Formula & Symmetry & Case & Theory & Separation between the copper atom and each of its 4 nearest carbon atoms [Å] & Cu–C stretching force constant for the 4 nearest C neighbors [eV/Å²] & Separation between the copper atom and each of its 6 nearest silicon atoms [Å] & Cu–Si stretching force constant for the 6 nearest Si neighbors [eV/Å²] \\
\hline
3C-silicon carbide & F-43m & Cu$_{i}$ defect, charge +1 & PBEsol & 1.96 & 9.4 & 2.30 & 5.8 \\